| Compound | Space group | Case | Method | Mean atomic volume [A^3/atom] |
|---|---|---|---|---|
| ordered Ga0.4Al0.6P | Cm | +1.5% uniaxial strain along [100] | DFT (PBEsol) | 20 |